- TiTa3Re2C (Fd-3m): DFT (r2SCAN) magnetic moment 0.00 μ_B/atom
- Zn2SnSiN4 (Pmn21): HSE06 with spin-orbit coupling where it matters, averaged at 300 K, over all directions average effective mass of holes with the HSE06 hybrid functional 1.16 m_0
- LiMgTi$_2$VC$_2$O$_3$ (R3m, No. 160), spin-orbit: if heavy: DFT (r2SCAN) ρ(300 K) for 8 nm × 8 nm wire (r2SCAN, SOC-corrected where applicable) 63.6 μΩ-cm
- antimony oxychloride (R-3, No. 148): r2SCAN+rVV10 with the gap of HSE06, with independent particles 193 nm k value of the film 1.31, thin-film refractive index (n) at λ = 193 nm 2.17